When a surface C atom (bonded to 3 H, and to C of the adsorbate; 1.7 Å below the adsorbate-free surface's top heavy atom) beside reacted butanal (turned into C5H11O (with CH3 from the slab, on Si)) on amorphous SiO2 surface with Si-CH3 species at an areal density of 4.1 nm⁻² (coverage 0.69 × 10¹⁴ cm⁻²) is calculated with r²SCAN+rVV10 (remark: one small patch, and a learned potential made the glass; other products may be lower), the C–H bond length is 1.09 Å and the C–C(adsorbate) bond length is 1.52 Å.